DFT results

Task: estimate the r²SCAN with HSE06 band edges result for V$_\text{Sn}$ in Sn$_{2}$TiO$_{4}$ (space group P4$_{2}$/mbc) (defect formation energy minimized over growth conditions) (remark: further charges may be stable).
Answer: formation energy (charge -1, Fermi level at VBM) 3.14 eV and formation energy (charge -2, Fermi level at VBM) 3.29 eV